Simulation summary

Co4Ga3Ge in No. 123; DFT (r2SCAN); theoretical band gap: 0.00 eV
CaCoIn in No. 62, P = 1.5 GPa; DFT (r2SCAN); theoretical band gap: 0.00 eV
TeI4 in I41/amd, +2.4% biaxial strain in the (001) plane; HSEsol (remark: doubtful: the step to a band edge, which was taken from another method's bands, may not hold here); theoretical band gap: 2.57 eV
FeIn5 in No. 140; HSE12; theoretical band gap: 0.00 eV
Ag4InGa5 in Cm, on the lattice of Pd4InGa5; DFT (r2SCAN); theoretical band gap: 0.00 eV
Cd3S2Se in No. 160; DFT-LDA; theoretical band gap: 0.63 eV
Sn3Ge2Si7 in Cm, +2.4% uniaxial strain along [001], other dimensions held; DFT (PBEsol); theoretical band gap: 0.00 eV
VCoNiSi3 in No. 160, uniaxial [1-100] strain of +2.25%; TASK (remark: doubtful: the gap is so narrow that the bands may be crossed or inverted); theoretical band gap: 0.13 eV
ZnLa2MnO6 in R-3; vdW-DF-cx; theoretical band gap: 1.73 eV
Rh4CoSi2 in R-3m, spins parallel; HSE12s; theoretical band gap: 0.00 eV
H-phase Ti2AlC, uniaxial strain ∥ [1-100]: -3%, transverse dimensions constant; hybrid DFT (HSE06); theoretical band gap: 0.00 eV; vs observed: unstrained Ti2AlC (MAX phase, P63/mmc): band gap 0 eV (a metal, no gap)
Fe5CoNi in No. 160; DFT (PBEsol) (remark: doubtful); theoretical band gap: 0.00 eV
SrPd4O8 in No. 166; HISS+SOC (remark: doubtful); theoretical band gap: 0.87 eV
IrNiSi in P4/nmm; HSEsol; theoretical band gap: 0.00 eV
SeO2 in No. 43; revM06; theoretical band gap: 5.76 eV
Cd2Pb4Se3S3 in No. 1, same cell size and shape as Cd2Hg4Se3S3; M06-SX; theoretical band gap: 1.91 eV
TiIrCuIn in F-43m; SCAN; theoretical band gap: 0.00 eV
Hf2Zr2CrN5 in No. 71, ferromagnetic; hybrid DFT (HSE06); theoretical band gap: 0.00 eV
Cu2MoSe4 in No. 121, strained +1.2% in shear between [100] and [001]; r2SCAN+rVV10; theoretical band gap: 1.00 eV
C9H5N in No. 2; B3LYP; theoretical band gap: 4.26 eV
Sr8Sn3GeP8 in P1; hybrid DFT (HSE06); theoretical band gap: 1.08 eV
WCu8 in No. 139, same cell size and shape as WNi8; hybrid DFT (HSE06); theoretical band gap: 0.00 eV
C5H3Cl2HgI2Bi in No. 15; rev-vdW-DF2; theoretical band gap: 1.59 eV
ZrPdGe in P-6m2; hybrid DFT (HSE06); theoretical band gap: 0.00 eV
Y2MnPd4As3 in No. 115; PBEsol+DMFT; theoretical band gap: 0.00 eV
NpSn3 in No. 221, ε_biax = +4.5% in the (001) plane, all other strains zero; hybrid DFT (HSE06); theoretical band gap: 0.00 eV; vs observed: unstrained NpSn3 (Pm-3m): band gap 0 eV (a metal, no gap)
Cu2InAlSSe3 in No. 1; hybrid DFT (HSE06); theoretical band gap: 1.69 eV
In3Al2PSb4 in No. 5, under biaxial strain of -1.5% in the (001) plane; GW (G0W0@r2SCAN); theoretical band gap: 1.39 eV
In5PAs4 in I-4, at 3 GPa; hybrid DFT (HSE06); theoretical band gap: 0.84 eV
Sr2FeAsO6 in I4/m, spins alternating (101) planes; evGW@r2SCAN; theoretical band gap: 4.70 eV
BaEr2PdO5 in No. 71; hybrid DFT (HSE06); theoretical band gap: 0.00 eV
Cd2BiCl in No. 160; TPSS; theoretical band gap: 0.00 eV